First-principles data

According to HSE06 on r2SCAN geometries, an O atom (bonded to 1 Ga and 3 Zn; 2.96 Å from the defect) at an O vacancy holding one H (charge -1; as H on metal; the missing O was bonded to 1 In and 3 Zn; nearest metals Ga at 1.5 Å, In at 1.8 Å, Zn at 2.5 Å, Zn at 2.6 Å and Zn at 3.3 Å) in amorphous In-Ga-Zn oxide (In:Ga:Zn = 1:1:4) (remark: such values missed their lab check; a learned potential made the glass; metals trap two of the electrons, and in HSE06 such forms are almost never as stable as charge +1; the sign means little, as η is near 1) has a ¹⁷O quadrupolar coupling constant C_Q of -3.12 MHz. According to HSE06-D3(BJ)//r2SCAN+rVV10, the reaction MoF6 → MoF5* + F* (with one of the surface's O pulled off it and onto the Mo in the product's settled form) on a-Ta2O5 (4.7 OH/nm²) (1.27 nm² supercell) (remark: r2SCAN+rVV10 missed its lab check on barriers; one patch of a glass that a learned potential made; the slab has a lower form) has an apparent activation energy relative to the separated reactants of -0.97 eV. According to scalar-relativistic LDA, the Ga + Bi system (two neutral atoms in free space) (lowest-energy state found, with respect to the isolated atoms) (remark: not checked against measurements) has an interatomic potential energy U(r) at r = 0.8 Å of 564.3 eV, an interatomic potential energy U(r) at r = 0.9 Å of 344.3 eV and an interatomic potential energy U(r) at r = 1 Å of 211.2 eV. According to HISS, a N dopant on a Si site (N_Si) in zinc-blende GeSi (ordered-alloy cell, spin magnetization 1 μB with defect charge 0 and 0 μB with defect charge -1, defect charge -1 taken in a metastable atomic arrangement) (remark: the same atoms are lower as another defect) has a configuration coordinate displacement ΔQ for the 0/-1 transition of 0.62 amu^½ Å and a maximum ionic displacement between the 0 and -1 charge states of 0.02 Å. According to r2SCAN+rVV10//rev-vdW-DF2, the elementary step CH3CH(CH2)CH3* → CH3C(CH2)CH3* + H* at the Al/Rh-terminated (110) surface of RhAl (remark: the same calculation in rev-vdW-DF2 missed its lab check) has a transition-state energy relative to the adsorbed reactant of 0.41 eV. At the HSE06 (partly with r2SCAN force constants) + T-matrix and Boltzmann transport level, Co on Ga's site in ZnInGaO4 [R3m] (ordered model, neutral, 2 unpaired electrons, 1e20 defects/cm³, averaged over directions) (remark: the same calculation in r2SCAN missed its lab check; leaves out scattering by the defect's spin or reorientation; the real, disordered material conducts heat much less well) shows a phonon thermal conductivity at 200 K of 43.7 W/(m·K), a phonon thermal conductivity at 400 K of 17.5 W/(m·K) and a phonon thermal conductivity at 600 K of 10.9 W/(m·K). According to r2SCAN, an O atom (bonded to 1 Ga and 2 Zn; 3.24 Å from the defect) at an O vacancy holding two H (charge 0; as two H on metals; the missing O was bonded to 1 Ga and 3 Zn; nearest metals Zn at 1.7 Å, Zn at 1.9 Å, Zn at 1.9 Å, Ga at 2.4 Å and In at 3.5 Å) in amorphous 1:2:1 indium-gallium-zinc oxide (remark: such values missed their lab check; a learned potential made the glass; includes a lasting rearrangement of the glass) has a ¹⁷O quadrupolar coupling constant C_Q of 3.04 MHz and a quadrupolar asymmetry of 0.81. According to r2SCAN+rVV10, HfO2 (polar orthorhombic Pca2₁) doped with Gd on 6.25% of the cation sublattice and charge-balanced by vacancies on 1.56% of O sites ((111) film, ε_xx = ε_yy = +2%, single SQS cell (Hf30Gd2O63)) has a mean net Bader charge of Gd of 2.20 e, a mean net Bader charge of Hf of 2.73 e and a mean net Bader charge of O of -1.37 e. According to r2SCAN+rVV10 on rev-vdW-DF2 geometries, an ordered monolayer of the phosphonic acid C12H24F3O3P (R-PO(OH)2 → RPO3H* + ½ H2, R = 12,12,12-trifluorododecyl) on bare (110)-oriented molybdenum surface (surface density 4.77 molecules per nm², 1 in each cell) (remark: this kind of calculation missed its lab check; such changes were mostly too negative) has an overlayer-induced change in work function ΔW of -1.27 eV. At the HSE06 level, a substitutional Gd atom (Gd_C) in diamond (C) (q = -1) (remark: from a small supercell, whose images affect the defect strongly) shows a Gd–C distance to the 4 nearest C neighbors of 1.98 Å and a k_stretch(Gd–C) for the 4 nearest C atoms of 31.7 eV/Å². According to r2SCAN + Boltzmann transport with a constant relaxation time, Heusler Au2ZrIn [Fm-3m] (r2SCAN structure) (remark: this method missed its lab check on Hall coefficients for a constant mean free path) has a weak-field ordinary Hall coefficient at 295 K of -4.33 ×10⁻¹⁰ m³/C. At the rev-vdW-DF2 level, an adlayer of atomic O on Si-terminated Mo3Si(110) (1.35 nm² cell) shows a work function Φ at 0.7 nm⁻² of 4.80 eV and an average Bader charge per adsorbate at a coverage of 0.7 nm⁻² of -1.35 e. According to ωB97M-V//ωB97X-D3(BJ), the gas-phase formation of SiHClI2 and SiH3Cl from SiH2I2 and SiH2Cl2 via ligand exchange (remark: not checked against measurements) has an activation enthalpy at 298 K relative to the separated reactants on the singlet surface of 170.8 kJ mol⁻¹. According to HSE06, tetragonal (P42/nmc) HfO2 with La on 3.12% of the cation sites, Sc on 3.12% of the cation sites and compensating vacancies on 1.56% of the O sites (stress-free, one quasi-random Hf30LaScO63 cell) (remark: not checked against measurements; the tetragonal cell is distorted, and is tetragonal only on average) has a shortest pseudocubic lattice parameter of 5.093 Å, a middle pseudocubic lattice parameter of 5.098 Å and a long-axis lattice parameter of the pseudocubic cell of 5.174 Å. According to r2SCAN+rVV10//rev-vdW-DF2, splitting of CCHCHCHCCHCHC* into CCHCHCHC* and CHCHC* on the (111) face of rhodium with preadsorbed iodine at 3.0 × 10¹⁴ cm⁻² (surface cell area 1.01 nm²) (remark: the same calculation in rev-vdW-DF2 missed its lab check on clean surfaces' barriers; the slab's lower magnetic state isn't used) has a transition-state energy relative to the adsorbed reactant of 1.26 eV, a reverse barrier referenced to the products adsorbed separately of 1.60 eV and a change in apparent activation energy relative to the clean surface, both measured from the gas phase of 0.77 eV. At the PBEsol level, a single Ni self-diffusion hop by the vacancy mechanism in nickel silicide (NiSi) [Pnma] (jump vector (-0.5, 0, 0.12) in fractional coordinates, jump length 2.64 Å) (remark: not checked against measurements) shows a forward hop barrier of 2.51 eV. According to PBEsol + Landauer transport, Cu at the Σ5 (210)[001] symmetric tilt grain boundary in fcc Al (interstitial occupancy, solute areal density of 2.8×10¹⁴ cm⁻²) (remark: the same calculation in r2SCAN missed its lab check on pure metals' clean boundaries; may not be converged) has an excess specific resistance relative to the clean boundary of -0.014 fΩ m², an area-normalized resistance of 0.372 fΩ m², an average electron reflection coefficient of 35.7 % and a Landauer conductance per unit area of 0.9600 ×10¹⁵ S/m². According to r2SCAN ΔSCF on r2SCAN+rVV10 geometries, a C atom (in CH3O3S; bonded to 3 H and S) of reacted MeSO3H (split into CH3O3S (on Zr) and H (on O)) on hydroxylated m-ZrO2(-111) slab with 4.5 bridge-bonded OH per nm² of surface (θ = 0.75 nm⁻²) (remark: its lab check passed, but had no case like this; other products may be lower) has a BE(C 1s) relative to E_vac of the surface prior to adsorption (single-line experimental calibration) of 291.12 eV. According to PBEsol on rescaled r2SCAN geometries (VASP), Pd_Sc at the (111) CTB in intermetallic Al3Sc [Pm-3m] (twin and matrix are mirror images) (remark: not checked against measurements; the reference site may not be converged; a lower structure may be missing) has an E_seg at the site nearest the fault plane, negative for binding of -0.062 eV and a segregation energy at the lowest-energy site near the fault (negative = bound) of -0.235 eV. According to scalar-relativistic PBE0, the La + Hf system (two neutral atoms in free space) (lowest-energy state found, with respect to the isolated atoms) (remark: not checked against measurements; lacks spin-orbit coupling, which matters here) has an interatomic potential energy U(r) at r = 1.8 Å of 7.360 eV, an interatomic potential energy U(r) at r = 2 Å of 1.129 eV, an interatomic potential energy U(r) at r = 2.2 Å of -1.617 eV and an interatomic potential energy U(r) at r = 2.4 Å of -2.445 eV. According to LAK on r2SCAN geometries, an O atom (bonded to 1 In and 2 Ga; 3.67 Å from the defect) at an O vacancy (charge 0; the missing O was bonded to 1 In, 1 Ga and 1 Zn; nearest metals Ga at 1.4 Å, Zn at 2.0 Å, In at 2.0 Å, In at 3.3 Å and Zn at 3.4 Å) in amorphous 2:3:1 indium-gallium-zinc oxide (remark: such values missed their lab check; a learned potential made the glass; the sign means little, as η is near 1) has a ¹⁷O quadrupolar coupling constant C_Q of -4.44 MHz. According to r2SCAN+rVV10, the reaction Mo(CO)6 → Mo(CO)5* + CO at a full inhibitor layer of trimethoxy(phenyl)silane (bound by SiPh(OMe)3 + H* → SiC8H11O2* + CH4O; 2.1 per nm²) on a-SiO2 (4.1 OH/nm²) (1.45 nm² supercell) (remark: not checked against measurements; one patch of a glass that a learned potential made; the slab has a lower form) has an adsorbed-product state energy with respect to the isolated reactants of 1.10 eV and a net reaction energy with reactants and products at infinite separation of 0.61 eV. According to r2SCAN+rVV10//rev-vdW-DF2, cyclo[CCHCHCHCH] adsorbed on Si-terminated C49-TiSi2(021) (axes a < c < b) (remark: the same calculation in rev-vdW-DF2 missed its lab check) has a ΔE_f [CH4(g)/H2(g) reference] of 6.16 eV. At the r2SCAN+rVV10 level, the reaction SiH2Cl2(g) + Cl* → H* + SiHCl3(g) (exchange with a surface group; the two bonds swap partners) at a surface Ge atom on (111) face of germanium capped with chlorine atoms (1.25 nm² surface cell) shows a bond distance of the new H-Ge bond in the product state of 1.53 Å.